fluorine-passivated Si(100)-2×1 surface with one fluorine atom on each dimer atom, etch step (*Si)2(*SiF)SiF + H2O(g) → (*Si)2SiF(OH) + *SiHF (H2O breaking the Si-Si dimer bond), 1.18 nm² cell
functional: HSE06-D3(BJ)//r2SCAN+rVV10
remark: not checked against measurements
binding energy of the reactant to the surface (negative if bound): -0.42 eV
product energy relative to the separated reactants: -1.14 eV

clean monoclinic HfO2(001) surface, etch step CH3F(g) → CH3 (on 1 O) + F (on 2 Hf) (CH3F breaking its C-F bond), 1.06 nm² cell
functional: ωB97M-V//r2SCAN+rVV10
remark: not checked against measurements; the surface is metastable, as it has a lower form
initial-state adsorption energy E_ads (negative values indicate binding): -0.94 eV
reaction energy relative to the separated reactants: -2.81 eV

clean silicon (001) surface with a 2×1 reconstruction, reaction GeH4(g) → GeH3* + H* (dissociative adsorption; GeH3 goes to the Si atom and H to the As atom) at the two atoms of one dimer (bare Si and bare As), 2.36 nm² cell
functional: HSE06-D3(BJ)//r2SCAN+rVV10
remark: not checked against measurements; its electronic state is in doubt
binding energy before reaction (negative if bound): -0.09 eV
E_rxn at the most stable site found (product vs. separated reactants): -1.47 eV

pristine ZrN(100) surface, etch step *NH + HBr(g) → Br (on 1 Zr) + *NH-H (HBr splitting its H-Br bond; once the site has reacted with 1 HBr), 1.36 nm² cell
functional: RPBE//r2SCAN+rVV10
remark: not checked against measurements; its electronic state is in doubt
initial-state adsorption energy E_ads (negative values indicate binding): -0.27 eV

Si0.5Ge0.5(100)-(2×1), with one Cl on each dimer atom, etch step (*Ge)(*GeCl)(*Si)SiCl + Cl2(g) → (*Ge)(*Si)SiCl2 + *GeCl2 (Cl2 breaking the Si-Ge dimer bond), 1.22 nm² cell
functional: RPBE//r2SCAN+rVV10
remark: not checked against measurements; one random arrangement of the alloy
initial-state adsorption energy E_ads (negative values indicate binding): 0.13 eV
reaction energy relative to the separated reactants: -0.17 eV
reaction energy ΔE = E(product) − E(separated reactants), most favorable site found: -0.35 eV

Ge(100)-(2×1), with one H on each dimer atom, etch step (*Ge)2GeF2 + HF(g) → (*Ge)GeF3 + *GeH (HF breaking the Ge-Ge back bond; once the site has reacted with 1 HF), 1.28 nm² cell
functional: RPBE//r2SCAN+rVV10
remark: not checked against measurements
binding energy of the reactant to the surface (negative if bound): -0.13 eV
product energy relative to the separated reactants: 0.29 eV

H/Si(001)-(2×1) with one subsurface C atom under the active site, reaction Si3H8(g) + H* → SiH3* + Si2H6(g) (exchange with a surface group; the molecule's Si atom gives one of its own H atoms to the leaving group, and takes the surface's) at a surface Si atom, 2.36 nm² cell
functional: ωB97M-V//r2SCAN+rVV10 with a CCSD(T) cluster correction
remark: not checked against measurements
binding energy before reaction (negative if bound): -0.60 eV
reaction energy with both reactants and products at infinite separation: -0.24 eV
energy of reaction from isolated reactants to adsorbed products, before any product desorbs: -0.50 eV
E_des (product): 0.26 eV

AlN(10-10) with full NH2 coverage of the surface Al sites and full H coverage of the surface N sites (one per site), reaction N-AlMe2* + N2H4 → N-AlMe(NHNH2)* + CH4 (co-reactant's ligand exchange; following N-H* + AlMe3 → N-AlMe2* + CH4; the grafted Al is bonded to one N and one NH2 of the surface), 0.93 nm² cell
functional: ωB97M-V//r2SCAN+rVV10
remark: not checked against measurements
binding energy before reaction (negative if bound): -0.52 eV
reaction energy with both reactants and products at infinite separation: -0.49 eV
best-site reaction energy including product desorption, from separated reactants to separated products (best of the sites found): -1.14 eV
energy of reaction from isolated reactants to adsorbed products, before any product desorbs: -0.67 eV
E_des (product): 0.17 eV